Calculated properties

| Formula | Functional | Remark | Migration barrier of the pair of substitutional Cu and a vacancy on Ru sites (along [1-210]) [eV] | Migration barrier of the pair of substitutional Cu and a vacancy on Ru sites (along [10-1-2]) [eV] |
|---|---|---|---|---|
| diffusion of Cu along the (10-11)[1-210] symmetric tilt GB in hcp Ru | PBEsol | the same calculation in r2SCAN missed its lab check | 1.96 | 2.62 |